Calculated properties

Task: estimate the DFT (PBEsol) result for Al-Ti divacancy in Al3Ti (space group I4/mmm) (D022 structure) (remark: the same calculation in r2SCAN missed its lab check on diffusion in compounds).
Answer: effective E_f of the defect in stoichiometric material at 300 °C 3.48 eV